crystal	space group	theory	average volume per atom [Å3/atom]
Ba₃P₂S₈ (barium orthothiophosphate)	P3̄m1	DFT-LDA	24
intermetallic Fe₃Co₃Pt₂	Fmmm	N12	12
intermetallic Au₂In₃	P6₃/mmc	mBEEF	23
In3SbTe2	C2/c	r2SCAN meta-GGA	29
Cd2HgSe2Te	Cm	Stillinger-Weber (force field)	30
intermetallic Ti₁₂ZnSn₃	Im3̄m	r2SCAN meta-GGA	17
intermetallic Ca₂LaCu₄Ga₂	C2/m	DFT (PBEsol)	20
MgHgGePbP₄	I4̄	DFT-LDA	24